First-principles data

4H-SiC, Mn-for-C substitution, 4H, C(k) site, charge state +2, 3 unpaired electrons, off-center Mn resembling an interstitial-vacancy pair, free-carrier scattering neglected, defect concentration 1×10²⁰ cm⁻³, directionally averaged
functional: HSE06 (partly with r2SCAN force constants) + T-matrix and Boltzmann transport
remark: the same calculation in r2SCAN missed its lab check on dopants that give free carriers; leaves out scattering by the defect's spin or reorientation; from a small supercell, whose images affect the defect strongly
lattice thermal conductivity at 300 K with defect scattering from the mass difference only: 255 W m⁻¹ K⁻¹